Calculated properties

Crystal & Space group & Case & Theory & Remark & Result \\
\hline
HCOOH on the hydroxylated (111) surface of cubic bixbyite In$_{2}$O$_{3}$, 3.4 bridging OH nm⁻² & - & coverage 0.56 per nm², reacted: split into CHO2 (on In) and H (on O), 1 O-H bond opened & HSE06-D3//r²SCAN+rVV10 & not checked against measurements; other products may be lower & reactive adsorption energy from the gas (negative if exothermic) -1.72 eV \\
wurtzite AlN & P63mc & Au on Al's site, charge -1, spin 1/2, about C3v symmetry, nucleus: N with 4 Al at 1.91 Å, 3.05 Å from the atom with the most spin & hybrid DFT (HSE06) & - & net p spin on the atom (in its PAW sphere) 0.026 electrons \\
GaSb (110) surface, otherwise clean & - & reaction PH3(g) + CH3* → PH2* + CH4(g) (exchange with a surface group; the molecule's H atom bonds to the surface group's C atom, and the rest of the molecule stays on the surface) at a surface Ga atom, H bonded to a neighbouring Sb, A = 1.58 nm² per cell & r²SCAN+rVV10 & - & H-C distance at the transition state (a bond that the reaction forms) 1.42 Å; P-H distance at the transition state (a bond that the reaction breaks) 1.78 Å; Ga-C distance at the transition state (a bond that the reaction breaks) 2.19 Å; lower bound on the transition state's imaginary frequency 1247 cm-1 \\
Be-doped SiGe (F-43m, 7.3×10²⁰ cm⁻³, 3.12% of Ge sites substituted) & - & chemically ordered alloy, periodic neutral impurities, r2SCAN lattice of the undoped host, spin-orbit coupling neglected & DFT (r2SCAN) & not checked against measurements & energy of the conduction valley at L relative to the band edge (undoped host) 0.421 eV; change on doping in the energy of the conduction valley at L relative to the band edge 0.015 eV \\
In-Ga-Zn oxide (amorphous, 2:3:1 metal atomic ratio) & - & Ga atom (bonded to 5 O; 2.47 Å from the defect) at an O vacancy holding two H (charge +2; as one H on metal and a hydroxyl; the missing O was bonded to 1 In and 2 Ga; nearest metals Ga at 1.8 Å, In at 2.2 Å, Ga at 2.5 Å, Ga at 3.4 Å and Ga at 3.8 Å) & DFT (r2SCAN) & not checked against measurements; a learned potential made the glass; without the cell's charged background, about 0.2 eV higher per unit of positive charge; with the core hole its sign may differ & initial-state Ga 1s binding-energy shift (relative to its element's mean in the defect-free film) 0.13 eV; initial-state Ga 1s binding-energy shift (relative to the same atom without the defect) 0.53 eV \\
pristine β-Si$_{3}$N$_{4}$(0001) & - & surface N atom (bonded to 2 Si, and to C of the adsorbate; 0.3 Å below the adsorbate-free surface's top heavy atom) beside reacted dicobalt hexacarbonyl tert-butylacetylene (split into C12H9Co2O6 (on N and Si) and H (on N)), coverage = 0.67/nm2 & r²SCAN on r²SCAN+rVV10 geometries & the surface is metastable, as it has a lower form; other products may be lower & Bader charge of N (ground state) -1.92 e; Bader charge of N (with the core hole, counting its charge) -1.55 e \\
α-aluminum(III) oxide & No. 167 & Mo$_{Al}$, overall spin moment 0 μB when the defect charge is -3, 1 μB when it is -4, metastable arrangement when it is -3 & hybrid DFT (HSE06) & a lower electronic state was found; an unsure charge correction & transition level above valence band (-3/-4) 6.43 eV; transition level below conduction band (-3/-4) 1.68 eV \\
gaseous S(NEtMe)2 & - & name: bis(ethylmethylamido)sulfur & binary-encounter-Bethe (BEB) theory on Hartree-Fock orbitals with an ωB97M-V threshold & this method missed its lab check & peak total electron-impact ionization cross section 23.8 Å² \\
adsorbate-free CoSi$_{2}$(111) cut to expose an intact Si-Co-Si sandwich layer & - & Cl atom (bonded to Mo, and to Si and Co of the surface) of intact adsorbed MoOCl4, coverage = 0.91/nm2 & RPBE ΔSCF on r²SCAN+rVV10 geometries & not checked against measurements; partly dissociated, with a bond stretched by over 18%; at best metastable, as a reacted form is lower & core-level Cl 2p3/2 binding-energy shift (relative to Cl bonded to Mo in gaseous MoOCl4, after adding the adsorbate-free surface's work function) -2.04 eV \\
Aurivillius-phase strontium bismuth tantalum oxide & No. 36 & Ba$_{Bi}$ & DFT (r2SCAN) & this charge state isn't settled & distance from the Ba atom to its nearest neighbour, O (charge +3) 2.63 Å; displacement of the Ba atom from the lattice site (charge +3) 0.89 Å; distance from the Ba atom to its nearest neighbour, O (charge -1) 2.64 Å; displacement of the Ba atom from the lattice site (charge -1) 0.56 Å \\
Re monomer on Hf(0001) & - & - & DFT-PBEsol & - & distance to the nearest Hf atom (at its lowest site) 2.50 Å; height above the clean surface's outermost atom (at its lowest site) 1.71 Å; magnitude of its Hirshfeld spin moment (at its lowest site) 0.00 μB \\
interstitial In near a-SiO$_{2}$ on a-InGaZnO$_{4}$, model 2 & - & 0.6 Å into the amorphous SiO2 from interface 1, bonded to 6 O at charge +3, bonded to 6 O at charge +1, Fermi level at the VBM of amorphous InGaZnO4, against tetragonal In & HISS & one site in one model; includes a wider rearrangement of the stack; not converged with the cell's size; a hybrid's energy for a metal is a doubtful reference; not checked against measurements & formation energy (charge +3) -8.70 eV \\
bare Ir(111) surface & - & band of the bend of IrH bonded to 9 Ir (the lower in wavenumber of 2 such; one mode per cell) at the reacting site after the step H2O → OH* + H* (H2O dissociates at a bond to H), 1.0 nm² supercell & DFT-PBEsol & such values missed their lab check in r2SCAN+rVV10; the product may have lower forms & harmonic wavenumber 365 cm-1 \\
grain-boundary diffusion of Ta in the Σ9 (114)[1-10] symmetric tilt boundary of bcc Mo & - & - & DFT (r2SCAN) & this method missed its lab check & activation energy including any defect formation (along [22-1]) 3.56 eV \\
near-interface V_Si at the polar faces of 4H-SiC under nitrided SiO$_{2}$ & - & 5.8 Å into the 4H-SiC from interface 1, the Si face, (0001), of 4H-SiC against nitrided SiO2, at a site bonded to 4 C & HISS & one site in one model; a metastable level in HSE06; the defect moves or rebonds away from this site; includes a wider rearrangement of the stack; the same calculation in HSE06 missed its lab check & transition level above valence band of 4H-SiC (+1/-1) 2.26 eV \\
zinc-blende GaP & F-43m & Zn on Ga's site next to interstitial H, in its lowest form at each charge & DFT (r2SCAN) & the pair may not be bound; not checked against measurements & lowest principal value of the elastic dipole (positive if it expands the crystal) (charge -2, Fermi level at the valence band top) 0.0 eV; middle principal value of the elastic dipole (positive if it expands the crystal) (charge -2, Fermi level at the valence band top) 1.9 eV; highest principal value of the elastic dipole (positive if it expands the crystal) (charge -2, Fermi level at the valence band top) 2.1 eV \\
an O vacancy with added S near the interface of amorphous Al2O3 on amorphous In3GaZn2O8 & - & 0.4 Å into the amorphous In3GaZn2O8 from interface 1 & DFT (r2SCAN) & one site in one model; a lower structure may be missing; the passivant doesn't stay bonded at the defect; includes a wider rearrangement of the stack; an unsure charge correction; its depth differs with its charge; not checked against measurements & binding energy (positive if bound) relative to a free S atom (Fermi level at the VBM of amorphous In3GaZn2O8) 6.40 eV; binding energy (positive if bound) relative to a free S atom (Fermi level at mid-gap of amorphous In3GaZn2O8) 4.04 eV \\
ferroelectric o-phase (Pca21) Hf$_{0.5}$Zr$_{0.5}$O$_{2}$ (001) layer between two grounded Mo (110) contacts & - & 8 cation planes thick, ordered alloy, bcc Mo strained to fit the film, abrupt single-domain model, polarization counted from cubic fluorite, with Nb in place of the metal of the electrode's first plane at its top interface, polarized toward the top interface, planes counted from the interface that the polarization points away from & r²SCAN+rVV10 & not checked against measurements & mean cation Bader charge in cation plane 7 2.66 e; mean cation Bader charge in cation plane 8 2.17 e \\
2H-moly disulfide & - & Li$_{Mo}$ & hybrid DFT (HSE06) & a lower state may be missing & transition level below conduction band (-1/-2) 0.47 eV \\
GaN(0001) surface with 75% of the surface Ga sites terminated by OH and 25% by H$_{2}$O & - & band of the Ga-O stretch of OH2 bonded to Ga (mixed with the torsion of OH bonded to Ga; 4 modes per cell), 1.0 nm² supercell & rev-vdW-DF2 & the slab has an unscreened polarization field & mean length of the stretching bonds 1.960 Å \\
a-LaAlO$_{3}$ & - & one H2O molecule & transition-state theory on r²SCAN+rVV10 & not checked against measurements; a learned potential made the glass; may hold only below about 10^-5 Pa; for the intact gas, which may also react with the glass; may be too low, as a cell with no path isn't counted; uncertain by an order of magnitude or more; a real film may be far more permeable; in some cells the gas reacts beyond the saddle, or one of the path's saddles is unconfirmed, so the barrier may be too low, or a lower path may be missing & log10 of the permeability in mol/(m s Pa) (dilute gas, 25 °C, median from one cell) -43.0 \\
amorphous InGaO_x (In/Ga = 3/1) & - & In atom (bonded to 6 O; to 5 O without the defect; 2.88 Å from the defect) at interstitial H (charge +1; as a hydroxyl; nearest metals In at 2.5 Å, In at 2.7 Å, In at 2.9 Å, In at 3.2 Å and In at 3.3 Å) & DFT (r2SCAN) & such values missed their lab check, which had only other elements; a learned potential made the glass; the sign means little, as η is near 1 & quadrupole coupling C_Q of ¹¹⁵In 196 MHz; field-gradient asymmetry η 0.90 \\
gaseous Co(NMe2)2 & - & name: bis(dimethylamido)cobalt & CCSD(T)//ωB97X-D3(BJ) & not checked against measurements & vertical ionization energy 6.98 eV \\
interstitial H near the interface of amorphous HfO2 on amorphous Al2O3 & - & 2.7 Å into the amorphous HfO2 from interface 1, bonded to 1 O at charge +1, bonded to 2 Hf at charge -1, Fermi level at the VBM of amorphous HfO2, against H2 molecules & HISS & one site in one model; not checked against measurements & formation energy (charge -1) 4.64 eV \\
4H-SiC & P63mc & Al on Si's site next to Mg on Si's site, 4H polytype, charge -1, spin 1, on the hexagonal site of Si and the quasi-cubic site of Si, about Cs symmetry, nucleus: Al with 4 C at 1.96 to 1.99 Å, part of the defect, 1.96 Å from the atom with the most spin & hybrid DFT (HSE06) & the isotropic part lacks core polarization & principal ²⁷Al hyperfine value (smallest in size) -10.3 MHz; principal ²⁷Al hyperfine value (middle in size) -15.2 MHz; principal ²⁷Al hyperfine value (largest in size) -15.3 MHz \\
a free-standing (001) film of 6 cation layers cut from monoclinic (P21/c) ZrO2 & - & 2×1 cell, bare, doped with 1 Ba for Zr and 1 O vacancy per 54 Å² cell, dopants in the outermost cation layer & r²SCAN+rVV10 & not checked against measurements; the k-mesh can miss a band edge & ionisation energy (face near the dopants) 5.74 eV; ionisation energy (far face) 7.98 eV; electron affinity (face near the dopants) 1.98 eV; electron affinity (far face) 4.21 eV; calculated band gap (counting any surface states) 3.77 eV \\
a single Rh adatom on one layer of pseudomorphic Co on Rh(111) & - & - & RPBE & the same calculation in r2SCAN+rVV10 missed its lab check on metal adatoms; it's partly embedded in the top layer; the added element's arrangement is assumed & adsorption energy from the free atom (negative if bound) -4.418 eV \\
In-Ga-Zn oxide (amorphous, 1:4:1 metal atomic ratio) & - & H atom (of a hydroxyl; nearest O at 1.005 and 1.58 Å; its O has Zn at 1.90 Å (which has 4 O), Zn at 1.95 Å (4 O), Ga at 2.26 Å (5 O)) at interstitial H (charge +1; as a hydroxyl; nearest metals Ga at 2.3 Å, Zn at 2.4 Å, Zn at 2.4 Å, Ga at 2.7 Å and Ga at 3.0 Å) & HSE06 on r²SCAN geometries & such values missed their lab check, which had only other elements; a learned potential made the glass & quadrupole coupling C_Q of ²H 0.178 MHz; field-gradient asymmetry η 0.05 \\
(Zn, F) co-doped rutile TiO$_{2}$ with 1 Zn replacing Ti and 2 F replacing O in 16 formula units & - & stress-free C2/m cell, most stable atomic arrangement found & r²SCAN+rVV10 & not checked against measurements & share of O in the valence band edge 0.96; share of Ti in the conduction band edge 0.96 \\
SiH$_{3}$Cl* dissociation to SiH$_{3}$* + Cl* on the (110) face of Si-terminated Mo$_{3}$Si carrying 3.0 CO per nm² & - & 1.35 nm² surface supercell & optB88-vdW//rev-vdW-DF2 & the same calculation in rev-vdW-DF2 missed its lab check on clean surfaces' barriers & activation barrier from the adsorbed reactant 0.26 eV; reverse activation barrier from the separately adsorbed products 0.20 eV; energy of the transition state relative to the gas-phase reactant -1.14 eV; energy of the transition state less that on the clean surface, both relative to the gas 0.06 eV \\
a single Ti adatom on Al(111) under 1.5% of biaxial tension & - & - & transition-state theory on r²SCAN+rVV10 & not checked against measurements & rate per path of hopping in the easiest direction (25 °C) 4.7e+09 s⁻¹; rate per path of hopping in the easiest direction (100 °C) 1.7e+10 s⁻¹; rate per path of hopping in the easiest direction (250 °C) 7.7e+10 s⁻¹ \\
amorphous InGaZnO$_{4}$ & - & metal with a share of the trapped electrons at interstitial H (charge -1; with two electrons trapped on metals) & LAK ΔSCF on r²SCAN geometries & not checked against measurements; a learned potential made the glass; without the cell's charged background, about 0.2 eV higher per unit of positive charge; some sites may ionize in a larger cell; some sites aren't minima in HSE06; most sites include a lasting rearrangement of the glass; most sites are probably less stable than at charge +1 & core-level Zn 2p binding-energy shift (relative to its element's mean in the defect-free film, mean over 24 sites where that is Zn) -0.15 eV; core-level Zn 2p binding-energy shift (relative to its element's mean in the defect-free film, lowest of 24 sites where that is Zn) -0.95 eV; core-level Zn 2p binding-energy shift (relative to its element's mean in the defect-free film, highest of 24 sites where that is Zn) 0.35 eV; core-level Zn 2p binding-energy shift (relative to its element's mean in the defect-free film, mean over the 20 sites where it's bonded to 3 O) -0.19 eV \\